DFT results

We ran r²SCAN on Cr₃Ru in P4/mmm and found that its mean Bader charge on chromium atoms is 0.30 e and its mean Bader charge on ruthenium atoms is -0.90 e.
We ran r²SCAN on ScCo3C in Pm-3m and found that its mean Bader charge on scandium atoms is 1.56 e, its mean Bader charge on cobalt atoms is -0.08 e and its mean Bader charge on carbon atoms is -1.33 e.
When Y₂NiSi in P2₁/m is calculated with r²SCAN, the mean Bader charge on yttrium atoms is 1.58 e, the mean Bader charge on nickel atoms is -1.48 e and the mean Bader charge on silicon atoms is -1.68 e.
When Cu₂AlSe₂S in Cc is calculated with r²SCAN, the mean Bader charge on copper atoms is 0.51 e, the mean Bader charge on aluminum atoms is 2.26 e, the mean Bader charge on selenium atoms is -0.95 e and the mean Bader charge on sulfur atoms is -1.38 e.
When W₂Ni₅Ir₂ in P-1 is calculated with r²SCAN, the mean Bader charge on tungsten atoms is 0.92 e, the mean Bader charge on nickel atoms is -0.08 e and the mean Bader charge on iridium atoms is -0.73 e.
When P₂Te₂S₉ in Cc is calculated with r2SCAN+rVV10, the mean Bader charge on phosphorus atoms is 1.65 e, the mean Bader charge on tellurium atoms is 1.22 e and the mean Bader charge on sulfur atoms is -0.64 e.
When Ca₂LaYS₄ in P2/m is calculated with r²SCAN, the mean Bader charge on calcium atoms is 1.45 e, the mean Bader charge on lanthanum atoms is 1.61 e, the mean Bader charge on yttrium atoms is 1.82 e and the mean Bader charge on sulfur atoms is -1.59 e.
When Mn2Co5Ga3 in R-3m is calculated with r²SCAN, the mean Bader charge on manganese atoms is 0.54 e, the mean Bader charge on cobalt atoms is -0.36 e and the mean Bader charge on gallium atoms is 0.23 e.
When Sr2CuAu3Sb4 in P-4m2 is calculated with r2SCAN+rVV10, the mean Bader charge on strontium atoms is 1.47 e, the mean Bader charge on copper atoms is 0.01 e, the mean Bader charge on gold atoms is -0.84 e and the mean Bader charge on antimony atoms is -0.11 e.
When potassium selenate in Fddd is calculated with r²SCAN, the mean Bader charge on potassium atoms is 0.88 e, the mean Bader charge on selenium atoms is 2.95 e and the mean Bader charge on oxygen atoms is -1.18 e.
When Y₂GaSi in P2₁/m is calculated with r²SCAN, the mean Bader charge on yttrium atoms is 1.54 e, the mean Bader charge on gallium atoms is -1.37 e and the mean Bader charge on silicon atoms is -1.72 e.
We ran r²SCAN on LaCu₃S₃ in P-31m and found that its mean Bader charge on lanthanum atoms is 1.77 e, its mean Bader charge on copper atoms is 0.48 e and its mean Bader charge on sulfur atoms is -1.07 e.
When Pt5GaAl2 in Pbam is calculated with r²SCAN, the mean Bader charge on platinum atoms is -1.04 e, the mean Bader charge on gallium atoms is 0.89 e and the mean Bader charge on aluminum atoms is 2.16 e.
When Ca₄Pd₂PtAg in R-3m is calculated with r²SCAN, the mean Bader charge on calcium atoms is 1.35 e, the mean Bader charge on palladium atoms is -1.33 e, the mean Bader charge on platinum atoms is -1.73 e and the mean Bader charge on silver atoms is -0.99 e.
When La2NiRh4Sb3 in P-4m2 is calculated with r²SCAN, the mean Bader charge on lanthanum atoms is 1.59 e, the mean Bader charge on nickel atoms is -0.02 e, the mean Bader charge on rhodium atoms is -0.79 e and the mean Bader charge on antimony atoms is 0.00 e.
We ran r²SCAN on LaUS₃ in Pnma and found that its mean Bader charge on lanthanum atoms is 1.86 e, its mean Bader charge on uranium atoms is 1.96 e and its mean Bader charge on sulfur atoms is -1.27 e.